formula, space group, theory, result
AgHg2AsI2, I-42d, "r²SCAN+D4, averaged at 300 K", ⟨mh*⟩ 0.89 m₀
1T-Sc₂CCl₂, -, "r²SCAN+rVV10, averaged at 300 K", ⟨mh*⟩ 1.90 m₀
Bi₃SICl₂, C2/m, "r²SCAN+rVV10, averaged at 300 K", ⟨mh*⟩ 0.37 m₀
AgCu2NbSe4, P-42m, "r²SCAN, averaged at 300 K", ⟨mh*⟩ 0.82 m₀
SnGeI₄, P2₁/m, "r²SCAN, averaged at 300 K", ⟨mh*⟩ 0.65 m₀
Cu2ZnSnSe3S, P1, "a calculation of effective masses (r²SCAN on HSE06's structure, without spin-orbit coupling)", ⟨mh*⟩ 0.71 m₀; electron density-of-states effective mass 0.07 m₀; minimum directional electron effective mass 0.08 m₀; heaviest principal electron mass 0.09 m₀; CB to CB+1 separation ΔE at the CBM k-point 1.79 eV; DOS effective mass md* for holes 0.94 m₀
Sn₂GeS₄, Cc, "r²SCAN, averaged at 300 K", ⟨mh*⟩ 1.20 m₀
CrSeCl, Pmma, "r²SCAN+rVV10, averaged at 300 K", ⟨mh*⟩ 0.26 m₀
trirutile Cr₂TeO₆, -, "r²SCAN+U, averaged at 300 K", ⟨mh*⟩ 5.21 m₀
CrVO4-type AlPO₄, -, "a calculation of effective masses (r²SCAN on HSE06's structure, without spin-orbit coupling)", ⟨mh*⟩ 2.12 m₀; electron density-of-states effective mass 0.46 m₀; minimum directional electron effective mass 0.43 m₀; heaviest principal electron mass 0.48 m₀; CB to CB+1 separation ΔE at the CBM k-point 2.79 eV; DOS effective mass md* for holes 3.05 m₀
stannite Cu₂CdGeSe₄, -, "a calculation of effective masses (r²SCAN on HSE06's structure, without spin-orbit coupling)", ⟨mh*⟩ 0.74 m₀; electron density-of-states effective mass 0.05 m₀; minimum directional electron effective mass 0.05 m₀; heaviest principal electron mass 0.06 m₀; CB to CB+1 separation ΔE at the CBM k-point 1.87 eV; DOS effective mass md* for holes 1.78 m₀
ZrGeTe₃Se, Cmc2₁, "r²SCAN+rVV10, averaged at 300 K", ⟨mh*⟩ 0.62 m₀
ReAlSi, Fmm2, "r²SCAN, averaged at 300 K", ⟨mh*⟩ 0.31 m₀
Zn₃WO₆, R3, "a calculation of effective masses (r²SCAN on HSE06's structure, without spin-orbit coupling)", ⟨mh*⟩ 1.64 m₀; electron density-of-states effective mass 1.54 m₀; minimum directional electron effective mass 0.77 m₀; heaviest principal electron mass 6.39 m₀; CB to CB+1 separation ΔE at the CBM k-point 0.95 eV; DOS effective mass md* for holes 2.89 m₀
CaMn2As2, P-3m1, "r²SCAN, averaged at 300 K", ⟨mh*⟩ 0.46 m₀
RbLi₃O₂, C2/m, "r²SCAN, averaged at 300 K", ⟨mh*⟩ 4.29 m₀
CuGaO₂, Pna2₁, "r²SCAN, averaged at 300 K", ⟨mh*⟩ 15.28 m₀
LaAgTiO4, P4/nmm, "r²SCAN, averaged at 300 K", ⟨mh*⟩ 1.52 m₀
AlBN₂, R3̄m, "r²SCAN, averaged at 300 K", ⟨mh*⟩ 1.113 m₀
Ra₂LaTaO₆, R3̄, "a calculation of effective masses (r²SCAN on HSE06's structure, without spin-orbit coupling)", ⟨mh*⟩ 3.16 m₀; electron density-of-states effective mass 2.51 m₀; minimum directional electron effective mass 0.72 m₀; heaviest principal electron mass 0.72 m₀; CB to CB+1 separation ΔE at the CBM k-point 1.62 eV; DOS effective mass md* for holes 12.00 m₀
double perovskite Sr₂CrSbO₆, C2/m, "r²SCAN+U, averaged at 300 K", ⟨mh*⟩ 3.35 m₀
CaGeI4, P21/m, "r²SCAN+rVV10, averaged at 300 K", ⟨mh*⟩ 2.53 m₀
PbZr(AsO₄)₂, C2/m, "r²SCAN, averaged at 300 K", ⟨mh*⟩ 1.75 m₀
CuSbS₂, Pnma, "a calculation of effective masses (r²SCAN on HSE06+D3's structure, without spin-orbit coupling)", ⟨mh*⟩ 2.19 m₀; electron density-of-states effective mass 1.72 m₀; minimum directional electron effective mass 0.38 m₀; heaviest principal electron mass 0.87 m₀; CB to CB+1 separation ΔE at the CBM k-point 0.00 eV; DOS effective mass md* for holes 2.45 m₀